Calculated properties

[HISS + transition-state theory with r2SCAN prefactors] an O vacancy in amorphous In-Ga oxide (In:Ga = 1:5), 180-atom sample no. 3 (remark: a learned potential made the glass; not checked against measurements; corrected for the glass's own relaxation): log10 of the defect diffusivity in cm²/s, charge +2, 100 °C = -26.7, log10 of the defect diffusivity in cm²/s, charge +2, 200 °C = -21.2, log10 of the defect diffusivity in cm²/s, charge +2, 300 °C = -17.6, log10 of the defect diffusivity in cm²/s, charge +2, 400 °C = -15.2
[rev-vdW-DF2] SiCl₄_ad on the Si termination of tetragonal WSi₂(112) already bearing F adatoms at an areal density of 14.5 nm⁻², supercell area of 1.24 nm² (remark: this method missed its lab check on clean surfaces; the surface itself rearranges; the layer rearranges into a lower form than its reference; the layer has a lower arrangement that the search missed; may include a further rebuilding of the surface): adsorption energy (negative values indicate binding) = -0.35 eV, change in adsorption energy relative to the clean surface (positive = weaker binding) = 0.06 eV
[HSE06-D3(BJ)//r2SCAN+rVV10] amorphous-phase ZrF₄, ligand transfer F* + Hhfac → hfac* + HF, which hands hfac to a top Zr atom (originally bonded to 6 F), 1.39 nm² supercell (remark: r2SCAN+rVV10 missed its lab check on barriers; one site of one small amorphous model; other bonds change too; the saddle may be that of another motion): overall barrier including desorption (largest rise from any state to a later one) = 1.06 eV
[r2SCAN] vacant O site near the junction of GeO₂ with the (001) surface of Ge, 2.1 Å into the amorphous GeO2 from interface 1, total charge 0, reaction: Ge-Ge + HF → Ge-F + H-Ge (remark: one path at one site in one model; not checked against measurements): activation energy for the reverse reaction, Ea,r = 1.59 eV
[HSE06] silicon (Si), Clᵢ-Bi_Si complex, net magnetization 0 μB (q = +2), 1 μB (q = +1) (remark: one charge is never the lowest (negative U); the pair isn't bound at some charges; such values missed their lab check): lattice relaxation energy in charge state +2, starting from the relaxed structure of charge state +1 = 0.27 eV, Huang–Rhys factor in charge state +2, starting from the geometry of charge state +1 = 13, accepting-mode phonon energy ħΩ for charge state +2, along the +2/+1 configuration coordinate = 22 meV, accepting-mode phonon energy ħΩ for charge state +1, along the +2/+1 configuration coordinate = 14 meV, emission bandwidth at 0 K for hole capture by a center of charge +1 = 0.18 eV
[r2SCAN] boron arsenide (BAs) [F4̄3m], pure shear stress on the (110) plane in the [11̄0] direction: lowest Christoffel eigenvalue ρv² over all propagation directions at 35% shear strain = 11.1 GPa
[LAK ΔSCF on r2SCAN geometries] In-Ga-Zn oxide (amorphous, 3:1:1 metal atomic ratio), In atom (neighbours O at 2.14, 2.17, 2.25, 2.25 and 2.28 Å; H at 1.84 Å; nearest metal Ga at 3.02 Å; 1.84 Å from the defect) at an O vacancy holding two H (charge +2; as one H on metal and a hydroxyl; the missing O was bonded to 4 In; nearest metals In at 2.1 Å, In at 2.5 Å, In at 2.6 Å, In at 3.1 Å and In at 3.7 Å) (remark: not checked against measurements; a learned potential made the glass; without the cell's charged background, about 0.2 eV higher per unit of positive charge): EB(In 3d) − ⟨EB(In 3d, defect-free film)⟩ = -0.04 eV
[LDA] anatase-type TiO₂ containing 2 interstitial H and 1 Ti-site Pb for every 16 formula units, most stable configuration found, cell and ions fully relaxed, C2 symmetry, ideal anatase axes (a ≤ b), single-domain response at fixed strain, T = 0 K (remark: the same calculation in r2SCAN+rVV10 missed its lab check): ΔD/(ε0 ΔE) along b between E = ±1 MV/cm = 39.4, polarisation response to a 1 MV/cm field along b, in the less polarisable sense = 3.38 μC/cm2, volumetric capacitive energy density at 1 MV cm⁻¹ along b, for the field sign giving the smaller induced polarization = 1.68 J/cm³, P_ind along b at 1 MV/cm (softer field polarity) = 3.42 μC/cm2, stored energy density U under an electric field of 1 MV/cm in the more polarizable sense along b = 1.71 J/cm³
[r2SCAN+rVV10] S-covered Ge(100) at 9.4 S atoms/nm², starting from the clean p(2×2) buckled-dimer surface, reaction 1/2 S2(g) → S(surface), 1.28 nm² supercell (remark: this method missed its lab check on metals; a rebuilt layer, which a real surface needn't reach): coverage-averaged reaction energy, 0 → this coverage = -1.70 eV, mean differential reaction energy over the coverage step from 6.2 per nm² to this coverage = -1.38 eV
[LAK ΔSCF on r2SCAN geometries] In-Ga-Zn oxide (amorphous, 2:1:3 metal atomic ratio), In atom (neighbours O at 2.10, 2.10, 2.11, 2.14 and 2.28 Å; nearest metal In at 3.11 Å; 2.84 Å from the defect) at an O vacancy (charge +2; the missing O was bonded to 2 In and 1 Zn; nearest metals Zn at 2.3 Å, In at 2.3 Å, In at 2.8 Å, In at 3.1 Å and In at 3.2 Å) (remark: not checked against measurements; a learned potential made the glass; without the cell's charged background, about 0.2 eV higher per unit of positive charge): EB(In 3d) − ⟨EB(In 3d, defect-free film)⟩ = 0.34 eV
[r2SCAN] amorphous In-Ga-Zn oxide (In:Ga:Zn = 1:2:1), O atom (neighbours Ga at 1.83 Å (which has 4 O), Zn at 1.92 Å (4 O), Ga at 1.97 Å (4 O), Zn at 2.37 Å (5 O); 2.63 Å from the defect) at interstitial H (charge -1; as H on metal; nearest metals Ga at 1.6 Å, Ga at 2.7 Å, Ga at 2.9 Å, Zn at 3.2 Å and Zn at 3.4 Å) (remark: not checked against measurements; a learned potential made the glass; usually not the lowest form at this charge; without the cell's charged background, about 0.2 eV higher per unit of positive charge; with the core hole its sign may differ): O 1s binding energy shift in the initial-state approximation, relative to the O mean in the pristine film = 0.18 eV, initial-state O 1s core-level shift (CLS) from the same atom's binding energy in the pristine structure = -0.54 eV
[r2SCAN] non-crystalline HfO₂ bearing 6.7 OH nm⁻², then with Cl in place of OH at 5.0 nm⁻², recoil ejection of Cl from the surface, Cl recoil perpendicular to and away from the surface, site 2.01 Å below the outermost atom, 3 Cl–Hf surface bonds, cell area 1.19 nm², 0 K (remark: not checked against measurements; a learned potential made the glass): single-point removal energy of neutral Cl with no geometry optimization = 5.64 eV
[HSE06] aluminum nitride (AlN), Ag_Al center, charge +1, spin 3/2, about C3v symmetry, nucleus: N with 4 Al at 1.87 to 1.90 Å, 4.8 Å from the atom with the most spin, mean of 6 alike: ¹⁴N isotropic hyperfine coupling constant = 0.77 MHz, dipolar hyperfine coupling T of ¹⁴N (A∥ = A_iso + 2T) = 0.65 MHz, e²Qq/h (¹⁴N) = -0.05 MHz, spin density integrated over the atom's Voronoi cell = 0.032 electrons, s-orbital spin population in the atom's PAW sphere = 0.001 electrons, net p-electron spin within the atom's projector augmented-wave sphere = 0.024 electrons
[DD-r2SCAN] gallium nitride (GaN), Mg_Ga-Cd_Ga complex, ground-state structure at each charge state q (remark: the pair may not be bound; not checked against measurements): lowest diagonal component of the elastic dipole tensor in its principal axes, for charge state -2 and a Fermi level at the valence band edge (positive if it swells the crystal) = 14.6 eV, median eigenvalue of Pij for q = -2 and EF = Ev (positive = lattice expansion) = 14.9 eV, largest principal value of the elastic dipole tensor in charge state -2 with the Fermi level at the VBM (positive for lattice expansion) = 18.1 eV
[r2SCAN] theta-alumina, N_O center, oxygen site having 4 aluminum neighbours, mean distance 1.93 Å, excess of spin-up over spin-down worth 1 μB at charge 0 and 0 μB at charge -1, charge 0 relaxed to a metastable form: offset ΔQ of the potential energy curve minima for charge states 0 and -1 = 1.71 amu^½ Å, maximum ionic displacement between the 0 and -1 charge states = 0.16 Å
[rev-vdW-DF2] Co(CH₂CHCH₂)(CO)₃ on Si-terminated CoSi₂(111) with 6.1 Co atoms per nm² preadsorbed, supercell area of 1.49 nm² (remark: a bond is so stretched that an adsorbate may be little more than its pieces): net Bader charge of the adsorbate = -0.73 e, work function change upon adsorption, ΔΦ = 0.22 eV, highest-frequency harmonic mode of the adsorbate = 3117 cm-1
[r2SCAN] an extra Ga atom in amorphous Y2O3, charge +3, mean over cells' lowest sites (remark: a learned potential made the glass): Bader charge of Ga = 1.92 e, net magnetic moment (spin) = 0.0 μ_B
[r2SCAN-D4//ωB97X-D3(BJ)] gas-phase dissociative ionization e⁻ + Hf(OMe)4(NMe3) → Hf(OMe)3(NMe3) + OCH3⁺ (rearranged) + 2 e⁻ (remark: not checked against measurements): 0 K thermochemical threshold energy = 12.36 eV
[rev-vdW-DF2 on r2SCAN+rVV10 geometries] Si₅₂N₅₆H₁₆ supercell representing Si-rich amorphous SiN:H with 13 at% H, reaction Si-Si + HCl → Si-Cl + H-Si of one molecule with one Si-Si bond, at one 2.43 Å bond picked for a low transition state, with the attacked Si bonded to 1 H, 2 N and 1 Si, and the leaving Si to 3 N and 1 Si at angles of 91°, 98° and 145° to the bond (remark: not checked against measurements; the glass is a bond-switching model): ΔE(free molecule + empty glass → pre-reaction complex) = -0.43 eV
[r2SCAN+rVV10] amorphous GeSe, reaction Ge-Se + CH3OH → Ge-OCH3 + H-Se of one molecule with one Ge-Se bond, at one 2.42 Å bond picked as typical, with the attacked Ge bonded to 3 Se and 1 Ge, and the leaving Se to 2 Ge at an angle of 93° to the bond (remark: a learned potential made the glass; other bonds change too): zero-point contribution to the energy of reaction (referenced to the isolated molecule and pristine glass) = -0.04 eV
[LAK on r2SCAN geometries] a-GaZnO (Ga:Zn = 1:1), Zn atom (bonded to 3 O and 1 H; to 4 O without the defect; 1.84 Å from the defect) at an O vacancy holding one H (charge -1; as H on metal; the missing O was bonded to 2 Ga and 2 Zn; nearest metals Ga at 1.7 Å, Zn at 2.1 Å, Ga at 2.3 Å, Zn at 2.4 Å and Zn at 2.8 Å) (remark: such values missed their lab check; a learned potential made the glass; it may ionize in a larger cell; metals trap two of the electrons): ⁶⁷Zn NMR quadrupolar coupling parameter C_Q = 27.6 MHz
[HSE06] zinc blende ZnS, Bᵢ center, at the global minimum of its migration energy profile (remark: a rival form or path lies close; not checked against measurements): relaxation volume in charge state -1 with the Fermi level at the valence band maximum = 18.8 Å3, relaxation volume ΔV_rel of the -1 charge state, Fermi energy at the conduction band edge = 8.7 Å3
[HSE06+rVV10 on r2SCAN+rVV10 geometries] single W atom on freestanding pristine monolayer PtSe₂ in the 1T phase (remark: not checked against measurements; at its deepest site the atom has taken the place of one Pt, which it pushed off): through-plane migration barrier across the sheet from the deepest site = 0.91 eV
[LAK on r2SCAN geometries] GaSb (F-43m) with Te on 3.12% of the Sb sites (5.5×10²⁰ cm⁻³), periodic array of neutral dopants, at the undoped r2SCAN+rVV10 lattice, no spin-orbit coupling (remark: not checked against measurements; the sampled k-points may miss some valleys): electron Fermi energy referenced to the conduction band edge = 0.455 eV
[r2SCAN] a-GaZnO (Ga:Zn = 2:1), O atom (bonded to 2 Ga and 1 Zn; to 2 Ga and 2 Zn without the defect; 2.52 Å from the defect) at interstitial H (charge -1; as H on metal; nearest metals Ga at 1.6 Å, Zn at 1.8 Å, Ga at 3.0 Å, Ga at 3.1 Å and Ga at 3.2 Å) (remark: such values missed their lab check; a learned potential made the glass; usually not the lowest form at this charge; includes a lasting rearrangement of the glass): ¹⁷O NMR quadrupolar coupling parameter C_Q = 3.59 MHz, ηQ = 0.47
[LAK on r2SCAN geometries] Ga₂O₃ (amorphous), Ga atom (neighbours O at 1.85, 1.89 and 1.95 Å; H at 1.67 Å; nearest metal Ga at 2.95 Å; 1.52 Å from the defect) at an O vacancy holding one H (charge 0; as H on metal; the missing O was bonded to 3 Ga; nearest metals Ga at 1.5 Å, Ga at 1.7 Å, Ga at 2.7 Å, Ga at 2.8 Å and Ga at 3.4 Å) (remark: not checked against measurements; a learned potential made the glass; the isotropic part lacks core polarization; this form is never the stable one in HSE06): ⁶⁹Ga isotropic hyperfine coupling constant = -1.1 MHz, ⁶⁹Ga hyperfine tensor principal component with the smallest absolute value = -24.1 MHz, principal value of A(⁶⁹Ga) with the second-largest magnitude = -30.8 MHz, ⁶⁹Ga hyperfine coupling Azz (largest-magnitude principal value) = 51.6 MHz
[optB88-vdW//rev-vdW-DF2] the reaction Si2Cl6* → 2 SiCl3* on Si-terminated NiSi2(111) precovered with 5.2 CO per nm², 1.15 nm² cell (remark: the same calculation in rev-vdW-DF2 missed its lab check on clean surfaces' barriers; only an estimate, as no saddle converged; the clean surface's value is doubtful; it binds differently on the clean surface): difference in gas-referenced transition-state energy between the covered and clean surfaces (covered − clean) = -0.09 eV
[HSE06-D3//r2SCAN+rVV10] HBr on a fluorinated bixbyite Y₂O₃(111) slab with 9.3 surface F per nm², undissociated, 0.52 molecules/nm² (remark: not checked against measurements; partly dissociated, with a bond stretched by over 18%; one of several forms of this termination; at best metastable, as a reacted form is lower in r2SCAN+rVV10; a bond of the surface opens): E_ads (negative for stable adsorption) = -0.63 eV
[RPBE ΔSCF on r2SCAN+rVV10 geometries] clean Co(0001), Si atom (bonded to 3 H and N, and to 3 Co of the surface; one of 2 alike) of intact adsorbed trisilylamine, adsorbed at an areal density of 1.19/nm² (remark: not checked against measurements; at best metastable, as a reacted form is lower): ΔBE(Si 2p3/2) vs. Si bonded to 3 H and N in SiH₃(NSi₂H₆)(g) (adsorbate-free surface work function added) = -1.86 eV
[transition-state theory on RPBE//r2SCAN+rVV10] free sheet of graphene, etch step O2(g) → 2 O (each on 2 C) (O2 breaking its O-O bond), 1.30 nm² supercell (remark: not checked against measurements; a lower path may exist): log10 of the pseudo-first-order rate constant in s⁻¹ per free site, from the gas at 1 Torr and 25 °C = -60.0, log10 of the pseudo-first-order rate constant in s⁻¹ per free site, from the gas at 1 Torr and 250 °C = -33.6, log10 of the pseudo-first-order rate constant in s⁻¹ per free site, from the gas at 1 Torr and 600 °C = -19.3
[r2SCAN+rVV10//rev-vdW-DF2] SiF₃N(CH₃)₂* → N(CH₃)₂* + SiF₃* on Si-terminated Mo₅Si₃(110) (remark: not checked against measurements): ΔrE for separately adsorbed species = -1.07 eV
[r2SCAN with a full core hole] amorphous Ga-Zn oxide (Ga:Zn = 1:5), O atom (neighbours Ga at 1.79 Å (which has 4 O), Zn at 1.92 Å (3 O), Zn at 1.93 Å (4 O); 2.71 Å from the defect) at an O vacancy (charge 0; the missing O was bonded to 1 Ga and 2 Zn; nearest metals Ga at 1.6 Å, Zn at 1.6 Å, Zn at 1.7 Å, Zn at 3.2 Å and Ga at 3.3 Å) (remark: such values missed their lab check; a learned potential made the glass): ΔE_onset (O K-edge XAS, relative to the same atom without the defect) = -0.08 eV, O K-edge XAS spectral centroid relative to that of the same atom in the absence of the defect = -0.07 eV